[r2SCAN meta-GGA] alpha-diplatinum silicide, Cd_Si, 1 in 8 (remark: doubtful: the cell's symmetry or starting geometry may have kept it from a lower structure): lattice parameter a = 4.065 Å, c-axis lattice parameter = 5.742 Å, volume change per atom = 2.356 %
[vdW-DF3-opt1] Au4Cu2LiZn2 in C2/m: average DOS within approximately ±0.4 eV of the Fermi level = 0.260 states/eV per atom, mixing energy relative to Au4Cu2Zn3 and Au4Cu2Li3 in the C2/m structure = -12.49 meV per atom